Simulation summary

[GGA-PBEsol] A15 Cr₃Pt, neutral Cr-on-Pt antisite defect (Cr_Pt), 32-atom cell (remark: doubtful): net spin magnetic moment per cell = 0.272 μ_B
[r²SCAN+rVV10] scheelite-type hafnium germanate, Al substitutional on Ge (Al_Ge), 1 in 4: net spin magnetic moment per cell = 1 μ_B, largest local magnetic moment (spin contribution) = 0.118 μ_B
[r²SCAN+rVV10] ruthenium disulphide (#58), Mn substitutional on Ru (Mn_Ru), 1 in 8: net spin magnetic moment per cell = 1 μ_B, largest local magnetic moment (spin contribution) = 1.221 μ_B
[r²SCAN] Y₃C₂I (#164), neutral vacant C site (Va_C), 24-atom cell (remark: doubtful): net spin magnetic moment per cell = 0.436 μ_B, largest local magnetic moment (spin contribution) = 0.040 μ_B
[r²SCAN+rVV10] BaLi₂GeS₄ (#121), neutral vacant Ba site (Va_Ba), 32-atom cell: net spin magnetic moment per cell = 1.926 μ_B, largest local magnetic moment (spin contribution) = 0.122 μ_B
[r²SCAN] ordered Ge₂.₅Si₀.₅N₄ (#6), neutral vacant Ge site (Va_Ge) (site 1 of 5), 28-atom cell: net spin magnetic moment per cell = 4 μ_B, largest local magnetic moment (spin contribution) = 0.680 μ_B
[vdW-DF-C09] 3C-SiC (F-43m), B substituting for C, 1 in 27 (remark: doubtful: the moment doesn't fit the electron count, so bands are partly filled on this k-mesh): net spin magnetic moment per cell = 0.778 μ_B, largest local magnetic moment (spin contribution) = 0.147 μ_B
[GGA-PBE] 2H-tungsten(IV) selenide, neutral vacant W site (Va_W), 24-atom cell (remark: doubtful: the moment doesn't fit the electron count, so bands are partly filled on this k-mesh): net spin magnetic moment per cell = 0.750 μ_B, largest local magnetic moment (spin contribution) = 0.104 μ_B
[r²SCAN] ScAlCO (#186), neutral vacant C site (Va_C), 32-atom cell (remark: doubtful): net spin magnetic moment per cell = 0.256 μ_B, largest local magnetic moment (spin contribution) = 0.048 μ_B
[HSE] InAl₃AsSb₃ (#160), Hg substitutional on In (Hg_In), 1 in 4 (remark: doubtful): net spin magnetic moment per cell = 0.000 μ_B, largest local magnetic moment (spin contribution) = 0.000 μ_B
[GGA-PBE] potassium tantalum oxide (#221), neutral vacant O site (Va_O), 35-atom cell (remark: doubtful: the moment doesn't fit the electron count, so bands are partly filled on this k-mesh): net spin magnetic moment per cell = 1.327 μ_B, largest local magnetic moment (spin contribution) = 0.055 μ_B
[optB88-vdW] K₃Ta₂NbO₉ (#123), neutral interstitial F atom (Fᵢ), 30-atom cell: net spin magnetic moment per cell = 1 μ_B, largest local magnetic moment (spin contribution) = 0.466 μ_B
[r²SCAN] CaCl2-type titania (#58), H substitutional on O (H_O), under -1.5% of biaxial strain in the (100) plane, 12.5% H: net spin magnetic moment per cell = 0.996 μ_B, largest local magnetic moment (spin contribution) = 0.413 μ_B
[B3LYP] In4SbAs3 (P-43m), neutral As vacancy, 32-atom cell: net spin magnetic moment per cell = 1 μ_B, largest local magnetic moment (spin contribution) = 0.040 μ_B
[PW91] KH₃F₄ (#167), neutral vacant K site (Va_K), 32-atom cell: net spin magnetic moment per cell = 1 μ_B, largest local magnetic moment (spin contribution) = 0.097 μ_B
[HSE] PtSSe (P3m1), Al substituting for Pt (next to 6 Se), 1 in 8 (remark: doubtful): net spin magnetic moment per cell = 0.500 μ_B, largest local magnetic moment (spin contribution) = 0.054 μ_B
[PBE+D3(BJ)] GaBAs₂ (#160), neutral vacant Ga site (Va_Ga), 28-atom cell (remark: doubtful): net spin magnetic moment per cell = 0.001 μ_B, largest local magnetic moment (spin contribution) = 0.000 μ_B
[GGA-PBE] Si₂CN₄ (#41), neutral N-on-C antisite defect (N_C), 28-atom cell: net spin magnetic moment per cell = 1 μ_B, largest local magnetic moment (spin contribution) = 0.155 μ_B
[HSE] ordered In₀.₅Ga₀.₅S, neutral vacant Ga site (Va_Ga) in a sheet, 36-atom cell (remark: doubtful): net spin magnetic moment per cell = 1 μ_B
[GGA-PBE] GaAl₂N₃ (#156), Hg substitutional on Al (Hg_Al) (site 3 of 4), 1 in 16: net spin magnetic moment per cell = 1 μ_B, largest local magnetic moment (spin contribution) = 0.304 μ_B
[GGA-PBEsol] InGaAl₂O₆ (#146), Pb substitutional on In (Pb_In), 1 in 4: net spin magnetic moment per cell = 0.924 μ_B, largest local magnetic moment (spin contribution) = 0.235 μ_B
[GGA-PBE] ordered Hf₀.₅Ti₀.₅O₂ (#8), Nb substitutional on Ti (Nb_Ti) (6-fold site), 1 in 8: net spin magnetic moment per cell = 1 μ_B, largest local magnetic moment (spin contribution) = 0.137 μ_B
[r²SCAN+D3(BJ)-ATM] Be₂Al₃GaO₈ (#6), Cd substitutional on Al (Cd_Al) (site 2 of 3), 1 in 9: net spin magnetic moment per cell = 1 μ_B, largest local magnetic moment (spin contribution) = 0.567 μ_B
[PW91] SiC₇ (#111), neutral vacant Si site (Va_Si), under +0.8% of biaxial strain in the (001) plane, 32-atom cell: net spin magnetic moment per cell = 2 μ_B, largest local magnetic moment (spin contribution) = 0.366 μ_B